{"compound": "monoclinic Ba2Ga2O5", "space_group": "C2/m, no. 12", "method": "r2SCAN", "average distance from the Ga site to its 5 nearest neighbors [angstrom]": 1.951}
{"compound": "monoclinic GaAlN2", "space_group": "C2/m, no. 12", "method": "r2SCAN", "average distance from the Ga site to its 5 nearest neighbors [angstrom]": 2.069}
{"compound": "monoclinic In2GaBi3", "space_group": "Cm, no. 8", "method": "PBEsol", "average distance from the Ga site to its 5 nearest neighbors [angstrom]": 2.984}